DFT results

We ran RPBE//rev-vdW-DF2 on N2H4 adsorbed on Ru(0001) with a precoverage of 5.9 CH3 nm⁻² (1.02 nm² cell) (remark: the same calculation in rev-vdW-DF2 missed its lab check on clean surfaces) and found that its E_ads (negative if bound) is -0.28 eV and its adsorption energy difference from the bare surface (positive if weaker) is 0.50 eV.
When AlMe2(OiPr) adsorbed on aminated monoclinic HfO2(001), with 3.8 bridging NH2 and 3.8 bridging OH per nm² (coverage 0.95 per nm², intact) is calculated with HSE06-D3//r2SCAN+rVV10 (remark: not checked against measurements; counts from the monomer, though the vapour can be largely dimers; the surface is metastable, as it has a lower form), the adsorption energy E_ads (negative = exothermic) is -2.59 eV.